Simulation summary

crystal; system; method; remark; energy relative to AbbA BcA stacking [meV per unit cell]; interlayer spacing between the facing atomic planes [Å]; electrostatic potential step (vacuum above minus below) [mV]
bilayer of ZrSSe (Se-Zr-S from the bottom) on GaSe midway between AbbA BcA and AbbA CaB stacking; stacking listed bottom to top, anions in uppercase, layers strained to a common in-plane lattice constant; r2SCAN+rVV10; not checked against measurements; 19.48; 3.328; 2.2